HfTi2Zn [P4/mmm]
functional: DFT-r2SCAN
atomic volume: 17.5 A^3/atom